crystal & case & theory & remark & quadrupole coupling C_Q of ¹⁷O [MHz] \\
\hline
amorphous InGaZnO$_{4}$ quenched at 270 K/ps & O atom (bonded to 1 In, 2 Ga and 1 Zn; 2.79 Å from the defect) at interstitial H (charge -1; as a hydroxyl; nearest metals Ga at 2.4 Å, In at 2.5 Å, Zn at 2.6 Å, In at 2.7 Å and Zn at 2.7 Å) & HSE06 on r2SCAN geometries & such values missed their lab check; a learned potential made the glass; it may ionize in a larger cell; metals trap two of the electrons, and in HSE06 such forms are almost never as stable as charge +1; includes a lasting rearrangement of the glass & 2.58 \\